Simulation summary

crystal	space group	system	method	result
Hf5Zr	P-6m2	Ta substituting for Hf (site 2 of 3), 1 in 20	GGA-PBEsol	density of electronic states g(E) within roughly 0.4 eV on either side of the Fermi level 0.966 states/eV per atom
NbMoSi$_{3}$C$_{5}$	Cm	-	rVV10	density of electronic states g(E) within roughly 0.4 eV on either side of the Fermi level 0.502 states/eV per atom
HfZrTi$_{2}$N$_{4}$	I$\bar{4}$m2	N$_\text{i}^{×}$, calculated in a cell of 32 atoms	r²SCAN	density of electronic states g(E) within roughly 0.4 eV on either side of the Fermi level 0.361 states/eV per atom
Nb2Mo2S3Se2Te3	Pm	-	PBE+D3(BJ)	density of electronic states g(E) within roughly 0.4 eV on either side of the Fermi level 0.434 states/eV per atom; Mo$_{4}$S$_{3}$Se$_{2}$Te$_{3}$–Nb$_{4}$S$_{3}$Se$_{2}$Te$_{3}$ mixing energy (Pm endmembers as reference) -13.81 meV per atom